Simulation summary

Formula & Symmetry & Case & Theory & Remark & Result \\
\hline
pre-reactive complex for HfI4 + cyclo-(OSiH2OSiH2OSiH2OSiH2) → Hf(OSiH2OSiH2OSiH2OSiH2I)I3 (gas phase) & - & singlet; second reactant: a molecular model of a siloxane ring of four Si; surface modeled: silica & ωB97X-D3(BJ) & - & Si-I distance (bond that the reaction forms) 3.62 Å; Si-I Mayer bond order (bond that the reaction forms) 0.05 \\
zinc-blende SiGe & F-43m & Mn on Si's site, an ordered alloy, net spin 3 μB at charge 0 and 4 μB at charge -1 & r2SCAN + one-dimensional multiphonon theory with HSE06 coupling & may be a broken-symmetry spin state; from an extrapolated curve; other routes probably dominate; such values missed their lab check badly, and real capture can be far faster & direct multiphonon capture cross-section at 300 K (electron capture at charge 0) 7.1e-23 cm²; direct multiphonon capture cross-section at 300 K (hole capture at charge -1) 3e-22 cm² \\
CH3F adsorbed on fluorinated monoclinic HfO2(-111), with 18.3 F per nm² & - & coverage 0.76 per nm², intact & r2SCAN+rVV10 & the surface is metastable, as it has a lower form; a bond of the surface opens & deformation energy of the surface 0.33 eV; deformation energy of the adsorbate 0.05 eV; interaction energy of the deformed adsorbate and surface -1.11 eV; nonlocal dispersion term of the adsorption energy -0.21 eV; zero-point energy change on adsorption 0.06 eV; highest harmonic wavenumber of the adsorbate 3199 cm-1 \\
amorphous indium gallium zinc oxide with an atomic ratio of In:Ga:Zn = 3:1:2 & - & O atom (bonded to 3 In and 1 Zn; 3.99 Å from the defect) at an O vacancy (charge +2; the missing O was bonded to 2 In, 1 Ga and 1 Zn; nearest metals In at 2.1 Å, In at 2.3 Å, Ga at 2.4 Å, Zn at 2.9 Å and Ga at 3.3 Å) & r²SCAN & such values missed their lab check; a learned potential made the glass; includes a lasting rearrangement of the glass; the sign means little, as η is near 1 & quadrupole coupling C_Q of ¹⁷O -2.20 MHz; field-gradient asymmetry η 0.98 \\
Al3Ni5 & Cmmm, no. 65 & Al_Ni-V_Ni pair, with b the longer of the a and b axes & r²SCAN & this method missed its lab check on diffusion in compounds; a lower path may exist & migration barrier (along a) 2.36 eV; activation energy of diffusion, formation plus migration (along a, stoichiometric crystal at 300 °C) 3.80 eV; migration barrier counted from the lowest metastable state on its path (along a) 2.22 eV; migration barrier (along b) 2.36 eV; activation energy of diffusion, formation plus migration (along b, stoichiometric crystal at 300 °C) 3.80 eV; migration barrier counted from the lowest metastable state on its path (along b) 2.22 eV \\
C2H2* → 2 CH* on Al-terminated Al3Ta(110) & - & - & r2SCAN+rVV10//rev-vdW-DF2 & the same calculation in rev-vdW-DF2 missed its lab check & activation barrier from the adsorbed reactant 0.89 eV; energy of the transition state relative to the gas-phase reactant -0.98 eV \\
peroxo defect of charge +2 arising from hole self-trapping in noncrystalline In-Ga oxide (In:Ga molar ratio 1:2) & - & localized within a few Å of an O site at the valence band maximum, originally coordinated by one Ga (1.95 Å) and two In (2.14, 2.23 Å) & DD-PBE0 & a learned potential made the glass; not checked against measurements, and a related check on crystals missed; a single hole may be bound too weakly; one site in one model & effective correlation energy U -0.50 eV \\
α-Al2O3 & - & La_Al-H_i pair, charge -1, atom: O with 3 Al at 1.74 to 1.91 Å, 1 La at 2.16 Å and 1 O at 2.27 Å, 2.0 Å from the defect & PBEsol ΔSCF on r2SCAN geometries & such values missed their lab check & core-level O 1s binding-energy shift (relative to the perfect crystal) -1.23 eV \\
NO on the 2×1 reconstructed Si(100) surface terminated by one Cl per dimer atom & - & coverage 0.85 per nm², reacted: its N on 2 Si, its O on 1 Si, inserted into a surface bond, and in the surface 2 Si-Si bonds opened & HSE06-D3//r2SCAN+rVV10 & not checked against measurements; other products may be lower & reactive adsorption energy from the gas (negative if exothermic) -1.18 eV \\
fcc copper (001) junction containing 7 fluorine atoms per square nanometre at the interface & - & layers listed bottom to top, close-packed directions aligned & r²SCAN & this method missed its lab check; an idealized interface & work of separation (at the weakest cut) 1.73 J/m² \\
Al & Fm-3m, no. 225 & cleavage fracture on a (111) plane decorated with Li_Al substitutional defects, Li areal density 3.63 nm⁻², i.e. 1 per 4 in-plane primitive cells, uncharged cell, interlayer spacing 2.30 Å at the cut & r²SCAN & this method missed its lab check & change in the relaxed work of separation per Li atom (its segregation energy from the crystal to the new surface, negative if it embrittles) -0.26 eV; relative change in the relaxed work of separation (from the pure crystal's) -8.0 % \\
decomposition of surface-bound CH3CH2CH2C to surface-bound CH2CH2CH2C and hydrogen adatom on Ir(111) & - & - & rev-vdW-DF2 & this method missed its lab check & activation barrier from the adsorbed reactant 0.68 eV \\
reaction intermediate of AlF3 + BH3 → AlHF2 + BH2F (ligand exchange, gas phase) & - & spin singlet, original and newly formed bonds coexisting & ωB97M-V//ωB97X-D3(BJ) & not checked against measurements & enthalpy at 298 K relative to the separated reactants -84.4 kJ/mol \\
gas-phase dissociation Al(hfac) → Al + hfac & - & hfac: hexafluoroacetylacetonato & PBE0-D3(BJ)//ωB97X-D3(BJ) & not checked against measurements & bond dissociation energy at 0 K 5.17 eV \\
Ge-doped GaN (P63mc, 2.78% of Ga sites substituted, 1.2×10²¹ cm⁻³) & - & periodically doped with neutral impurities, r2SCAN cell parameters from before doping, excluding SOC & TASK on r2SCAN geometries & the same calculation in HSE06 missed its lab check & Fermi level above the valence band edge 4.213 eV; rise of the absorption edge 1.418 eV; optical effective mass of the electrons 0.446 m_e; unscreened plasma energy 1.94 eV \\
gaseous MoBr2(CO)3 & - & name: dibromotricarbonylmolybdenum & B2GP-PLYP-D3(BJ)//ωB97X-D3(BJ) & not checked against measurements & anion vertical detachment energy 3.98 eV \\
PtGa & P213 & r2SCAN structure & HSE06 + Boltzmann transport with a constant mean free path & the same calculation in r2SCAN missed its lab check & ordinary weak-field Hall coefficient at 295 K (negative if electron-like) 13.2 ×10⁻¹⁰ m³/C \\
clean ruthenium (0001) surface & - & (cyclopentadienyl)tris(dimethylamido)hafnium adsorbed on a full inhibitor layer of 2,2,6,6-tetramethyl-3,5-heptanedione (enol) (bound by Hthd → C11H19O2* + ½ H2; 1.9 per nm²), less one molecule per cell,, 1.57 nm² supercell & r2SCAN+rVV10 & - & shortest distance from the molecule's C to the surface's Ru 2.19 Å; height of the precursor's Hf above the undisturbed layer's top heavy atom -0.5 Å; net Bader charge of the adsorbed molecule -0.31 e \\
amorphous indium gallium zinc oxide with an atomic ratio of In:Ga:Zn = 2:1:2 & - & O atom (bonded to 3 Zn; 2.90 Å from the defect) at interstitial H (charge -1; as a hydroxyl; nearest metals Ga at 2.4 Å, Zn at 2.4 Å, Zn at 2.6 Å, Zn at 2.7 Å and Zn at 2.9 Å) & HSE06 on r2SCAN geometries & such values missed their lab check; a learned potential made the glass; metals trap two of the electrons, and in HSE06 such forms are almost never as stable as charge +1; includes a lasting rearrangement of the glass & quadrupole coupling C_Q of ¹⁷O 3.94 MHz \\
an isolated pair of neutral O and Cs atoms & - & lowest electronic state found, spin-unrestricted & scalar-relativistic r2SCAN & - & expectation value of S² (1.1 Å apart) 0.75; expectation value of S² (1.2 Å apart) 0.75; expectation value of S² (1.3 Å apart) 0.75; expectation value of S² (1.4 Å apart) 0.75; expectation value of S² (1.5 Å apart) 0.75; expectation value of S² (1.6 Å apart) 0.75 \\
the gas-phase dissociative ionization e⁻ + AlMe3(C2H4) → AlMe2(C2H4) + CH3⁺ + 2 e⁻ & - & - & ωB97M-V//ωB97X-D3(BJ) & not checked against measurements & thermochemical threshold energy at 0 K 12.46 eV \\
gas-phase reaction Y(MeCp)3 + H2O → Y(MeCp)2(OH) + MeCpH & - & - & transition-state theory on r2SCAN-D4//PBE0-D3(BJ) & not checked against measurements; the saddle lies below the separated products; the barrier from the reactants' complex may be much higher & log10 of the rate per molecule in s⁻¹ under 100 Pa of the co-reactant (200 °C) 4.2; log10 of the rate per molecule in s⁻¹ under 100 Pa of the co-reactant (300 °C) 4.0; log10 of the rate per molecule in s⁻¹ under 100 Pa of the co-reactant (400 °C) 3.8 \\
a single W adatom on W(110) with Ga in a quarter of its top layer & - & - & r2SCAN+rVV10 & the added element's arrangement is assumed & distance to the nearest W atom (at its lowest site) 2.45 Å; height above the clean surface's outermost atom (at its lowest site) 1.52 Å; Bader charge (at its lowest site) -0.18 e; magnitude of its Hirshfeld spin moment (at its lowest site) 0.00 μB \\
Cl interstitial in amorphous InGaZnO4 (cooling rate 3 K/ps) & - & for EF at the CB minimum and ½Cl2 as the reservoir, at the position where Cl settles at charge -1 as chloride, with bond distances of 2.47 Å to Ga and of 2.79 and 2.81 Å to Zn & r²SCAN & a learned potential made the glass; not checked against measurements; one site in one model & formation energy (charge -1) -0.44 eV \\